DFT results

MgNb2C (magnesium niobium carbide) (R3m) | PBEsol+SOC | electronic density of states near the Fermi level (within about 0.2 eV) 0.557 states/eV per atom
Gd2CN2O2 (P-3m1) | LDA+U | net spin moment 2.0 μ_B/atom